Simulation summary

rev-vdW-DF2 predicts that a hcp osmium(10-10) slab (7.1 Å film) has a vacuum work function of 4.9 eV. In experiments on it, the work function is 5.34 eV (single crystal, (10-10) face). LDA predicts that a LiGaGe(11-20) slab (P6_3mc, No. 186) (6.3 Å film) has a vacuum work function of 4.5 eV. PBE predicts that a HfCu(110) slab (Pm-3m, No. 221) (4.5 Å film) has a vacuum work function of 3.9 eV. PBE+D3(BJ) gives an isolated sheet of TaTe2 (tantalum(IV) telluride) (P6_3mc, No. 186) (4 layers) a vacuum work function of 5.0 eV.